Within r2SCAN meta-GGA, Fr3RhF7 [P4/mbm, No. 127] is found to have a ΔHf of -2.50 eV atom⁻¹. Within r2SCAN meta-GGA, BaCo2Ga5 [Immm, No. 71] is found to have a ΔHf of -0.29 eV atom⁻¹. La2MgZn4Al3 [P-4m2] was studied in r2SCAN meta-GGA, where its ΔHf equals -0.43 eV atom⁻¹. Ti5Rh6Al [Immm, No. 71] was studied in r2SCAN meta-GGA, where its ΔHf equals -0.89 eV atom⁻¹.